Calculated properties

InMnVF6 [P312], neutral O interstitial, 27-atom cell | TASK | total spin magnetic moment of the cell: 19 μ_B | largest on-site spin moment: 4.675 μ_B
potassium tetrafluoromanganate(III) (KMnF4) [P21/c, monoclinic], (010)-oriented surface, 7.7 Å thick | DFT-HSE06 | largest on-site spin moment: 3.419 μ_B
CaPdRhGe2 [I-4m2, tetragonal], neutral vacant rhodium site, 25 atoms/cell | DFT-r2SCAN | average outward movement of the atoms coordinating the defect site: -0.113 Å | largest host-atom relaxation distance: 0.115 Å
V2CrB6 [P6/mmm], Ta substituting for V, 1 in 12 | DFT-PBEsol | DOS near EF (about ±0.4 eV): 0.446 states/eV per atom | spin polarization near EF: 9.93 % | total spin magnetic moment of the cell: 5.23 μ_B | largest on-site spin moment: 1.034 μ_B
KLaO2 [P63/mmc], neutral K vacancy, 32-atom cell | DSH (remark: doubtful: the k-mesh, or the interpolation on it, may be too coarse) | computed largest energy gap near the Fermi level: 5.383 eV
Ti2CuH2 [I4/mmm], (100) surface, 7.8 Å film | DFT-HSE06 | electron work function: 3.66 eV
Ba2SnTe3 [C2/c, monoclinic], (001)-oriented surface, 4.5 Å thick | DFT-PBEsol | electron affinity (EA): 3.02 eV
In2MnZr2S6 [C2/m, monoclinic] | SevenNet-0 (machine-learned potential) (remark: not the ground state) | formation enthalpy: -1.02 eV per atom